DFT results

According to RPBE + transition-state theory with r2SCAN vibrations, W₅Si₃ (tungsten silicide) (space group I4/mcm) (exactly stoichiometric) (remark: the same calculation in r2SCAN missed its lab check on diffusion in compounds; leaves out a mechanism that could be faster; a lower path may exist) has a Arrhenius activation energy at 300 °C of the net-transport (not tracer) diffusivity of W (in the basal plane) of 4.59 eV, a log10 of the net-transport (not tracer) diffusivity of W in cm²/s at 100 °C (in the basal plane) of -62.1, a log10 of the net-transport (not tracer) diffusivity of W in cm²/s at 300 °C (in the basal plane) of -40.5 and a log10 of the net-transport (not tracer) diffusivity of W in cm²/s at 400 °C (in the basal plane) of -34.5.
At the r2SCAN + transition-state theory with r2SCAN vibrations level, intermetallic Al₅W (space group P6₃22) (0.2 at% Al above stoichiometry) (remark: this method missed its lab check on diffusion in compounds; a lower path may exist) shows a Arrhenius activation energy at 300 °C of the net-transport (not tracer) diffusivity of W (in the basal plane) of 5.17 eV, a log10 of the net-transport (not tracer) diffusivity of W in cm²/s at 100 °C (in the basal plane) of -72.0, a log10 of the net-transport (not tracer) diffusivity of W in cm²/s at 300 °C (in the basal plane) of -47.6, a log10 of the net-transport (not tracer) diffusivity of W in cm²/s at 400 °C (in the basal plane) of -40.9, a prefactor of the net-transport (not tracer) diffusivity of W (in the basal plane) of 0.007 cm²/s and an activation volume of the net-transport (not tracer) diffusivity of W (in the basal plane) of 1.07 atomic volumes.